With r2SCAN meta-GGA, we obtain for cubic YCu6O8Cl (Fm-3m) a mean atomic volume of 12.1 Å3/atom. With r²SCAN+U+rVV10, we obtain for monoclinic K2CdCrCl6 (P21/c) a mean atomic volume of 25.0 Å3/atom. Calculations on monoclinic C10H12Cl6FeO8Ru2 (P21/c) with r²SCAN+U+rVV10 yield a mean atomic volume of 13.6 Å3/atom. Calculations on Ag8Si (I4/mmm) with r2SCAN meta-GGA yield a mean atomic volume of 17.0 Å3/atom.